DFT results

Formula, Symmetry, Case, Theory, Remark, Result
trigonal Hf2PdNi3Al2, P3m1, "(11-20) face, 10.2-Å-thick slab", r2SCAN+rVV10, -, DOS within ~0.2 eV of EF 0.624 states/eV per atom
tetragonal In8Sn, I4/mmm, "(001) face, 5.0-Å-thick slab", rMS-RPBEl, doubtful, DOS within ~0.2 eV of EF 0.659 states/eV per atom
Sc2Co2Si, Immm, -, MACE-MPA-0 (machine-learned potential), -, compression modulus 115 GPa
tetragonal NaMg2AlSe4, I-42m, "(100) face, 6.3-Å-thick slab", BLYP+D3, -, ionisation energy 4.9 eV